First-principles data

- MgPbS2 [P3m1, trigonal], under 2 GPa: r2SCAN cell length a 4.013 Å, lattice parameter c 7.722 Å, crystallographic density D_x 4.558 g/cc, mean distance to the closest neighbouring atom 2.512 Å, average nearest-neighbor distance at the 4-coordinate Mg site 2.434 Å
- Co5Cu [Cmmm, orthorhombic], +1.5% biaxial strain parallel to (100): r2SCAN cell length a 3.546 Å, unit cell dimension b 10.21 Å, lattice parameter c 3.670 Å, crystallographic density D_x 8.955 g/cc, mean distance to the closest neighbouring atom 2.441 Å, d_min(Co–first shell) 2.406 Å
- CaLaIr4As4 [P4/mmm], +4.5% biaxial strain in the (001) plane: r2SCAN cell length a 4.226 Å, lattice parameter c 11.16 Å, crystallographic density D_x 10.40 g/cc, mean distance to the closest neighbouring atom 2.655 Å, d_min(Ca–first shell) 3.315 Å, first-shell Ca bond distance (max.) 3.453 Å
- Ge2PdPt [Pmn21, orthorhombic]: r2SCAN cell length a 3.654 Å, unit cell dimension b 5.762 Å, lattice parameter c 6.189 Å, crystallographic density D_x 11.39 g/cc, mean distance to the closest neighbouring atom 2.486 Å, d_min(Pt–first shell) 2.494 Å
- AuCaCr4 [P21/m, monoclinic]: PBE cell length a 4.243 Å, unit cell dimension b 5.884 Å, lattice parameter c 8.079 Å, interaxial angle β in the conventional cell 102.9 degrees
- Ni6SnSr2 [C2/m, monoclinic]: r2SCAN cell length a 9.549 Å, unit cell dimension b 5.557 Å, lattice parameter c 5.879 Å, crystallographic density D_x 7.110 g/cc, mean distance to the closest neighbouring atom 2.521 Å, interaxial angle β in the conventional cell 104.7 degrees
- Al5InP6 [C222, orthorhombic], -2.25% biaxial strain parallel to (001): r2SCAN cell length a 5.412 Å, unit cell dimension b 16.25 Å, lattice parameter c 5.662 Å, crystallographic density D_x 2.906 g/cc, mean distance to the closest neighbouring atom 2.365 Å, d_min(P–first shell) 2.347 Å
- RhTi5 [C2/m, monoclinic]: r2SCAN cell length a 10.08 Å, unit cell dimension b 3.072 Å, lattice parameter c 6.675 Å, crystallographic density D_x 5.839 g/cc, mean distance to the closest neighbouring atom 2.678 Å, interaxial angle β in the conventional cell 109.7 degrees
- Gd2C [R-3m], -3% uniaxial strain along [0001]: PBEsol cell length a 3.603 Å, lattice parameter c 17.74 Å, crystallographic density D_x 8.159 g/cc, mean distance to the closest neighbouring atom 2.467 Å, d_min(C–first shell) 2.467 Å, first-shell C bond distance (max.) 2.467 Å
- MgCd4Zn3S8 [P3m1], -1.6% uniaxial strain along [0001]: r2SCAN cell length a 4.017 Å, lattice parameter c 25.97 Å, crystallographic density D_x 4.239 g/cc, mean distance to the closest neighbouring atom 2.411 Å, d_min(Mg–first shell) 2.430 Å, first-shell Mg bond distance (max.) 2.434 Å
- Ag2MgSe4Sn [I-42m, tetragonal], +0.75% biaxial strain parallel to (110): HSE06 cell length a 5.945 Å, lattice parameter c 12.58 Å, crystallographic density D_x 5.038 g/cc, mean distance to the closest neighbouring atom 2.588 Å, d_min(Se–first shell) 2.552 Å, first-shell Se bond distance (max.) 2.673 Å
- chromium ditelluride (CrTe2) [Pnnm, orthorhombic], -1% biaxial strain parallel to (001): PBEsol (remark: not the ground state) cell length a 5.480 Å, unit cell dimension b 6.450 Å, lattice parameter c 3.883 Å, crystallographic density D_x 7.434 g/cc, mean distance to the closest neighbouring atom 2.606 Å, d_min(Cr–first shell) 2.606 Å
- ruthenium tetraoxide (RuO4) [C2/c, monoclinic], uniaxial strain ε = -0.75% along [100]: r2SCAN+D3(BJ) cell length a 9.075 Å, unit cell dimension b 4.313 Å, lattice parameter c 8.275 Å, crystallographic density D_x 3.783 g/cc, mean distance to the closest neighbouring atom 1.688 Å, d_min(Ru–first shell) 1.688 Å [measured: unstrained RuO4 (monoclinic, C2/c): density = 3.29 g/cm³ (relative density)]
- ordered Hf0.8Ti0.2S0.8Se1.2 [P3m1, trigonal]: rev-vdW-DF2 cell length a 3.646 Å, lattice parameter c 30.05 Å, crystallographic density D_x 6.546 g/cc, mean distance to the closest neighbouring atom 2.590 Å
- Fe5Ni6Pd [Cmmm, orthorhombic]: PBEsol cell length a 3.532 Å, unit cell dimension b 10.65 Å, lattice parameter c 7.100 Å, crystallographic density D_x 9.172 g/cc, mean distance to the closest neighbouring atom 2.468 Å
- chalcopyrite magnesium germanium diphosphide, +2% biaxial strain parallel to (001): HSE06 cell length a 5.869 Å, lattice parameter c 10.32 Å, crystallographic density D_x 2.970 g/cc, mean distance to the closest neighbouring atom 2.390 Å, d_min(Ge–first shell) 2.333 Å, first-shell Ge bond distance (max.) 2.333 Å [measured: unstrained MgGeP2 (sphalerite, F-43m): density = 2.92 g/cm³ (298 K, X-ray)]
- BaLa2Mn2O7 [Cmcm, orthorhombic]: PBE+U cell length a 20.83 Å, unit cell dimension b 5.666 Å, lattice parameter c 5.625 Å
- Ga2Mg3P4 [C2/c, monoclinic], under 6 GPa: HSE06 cell length a 11.83 Å, unit cell dimension b 8.435 Å, lattice parameter c 6.611 Å, crystallographic density D_x 3.385 g/cc, mean distance to the closest neighbouring atom 2.395 Å, average nearest-neighbor distance at the 4-coordinate Ga site 2.340 Å
- Na2FeH4 [Fmmm], spins 120° spiral: PBEsol cell length a 4.765 Å, unit cell dimension b 4.765 Å, lattice parameter c 11.27 Å, crystallographic density D_x 2.747 g/cc, mean distance to the closest neighbouring atom 1.848 Å
- CaCu3PdZn2 [Fmm2], +1.6% biaxial strain in the (001) plane: r2SCAN cell length a 5.083 Å, unit cell dimension b 9.427 Å, lattice parameter c 8.991 Å, crystallographic density D_x 7.214 g/cc, mean distance to the closest neighbouring atom 2.544 Å, d_min(Pd–first shell) 2.557 Å
- NiRu7Si6V2 [Fmm2, orthorhombic], -1.5% biaxial strain parallel to (001): r2SCAN cell length a 8.096 Å, unit cell dimension b 8.106 Å, lattice parameter c 11.97 Å, crystallographic density D_x 8.762 g/cc, mean distance to the closest neighbouring atom 2.419 Å, d_min(V–first shell) 2.469 Å
- Co4Rh [I4/m, tetragonal]: PBEsol cell length a 5.616 Å, lattice parameter c 3.547 Å, crystallographic density D_x 10.05 g/cc, mean distance to the closest neighbouring atom 2.454 Å, d_min(Rh–first shell) 2.516 Å, first-shell Rh bond distance (max.) 2.526 Å
- HfPt2S8Sn [C2/m, monoclinic], ordered C2/m structure with 67% unlike-atom pairs: r2SCAN cell length a 12.09 Å, unit cell dimension b 7.171 Å, lattice parameter c 7.323 Å, crystallographic density D_x 6.010 g/cc, mean distance to the closest neighbouring atom 2.431 Å
- CuScSeTe [R3m, rhombohedral]: PBEsol cell length a 4.309 Å, lattice parameter c 19.54 Å, crystallographic density D_x 4.995 g/cc, mean distance to the closest neighbouring atom 2.539 Å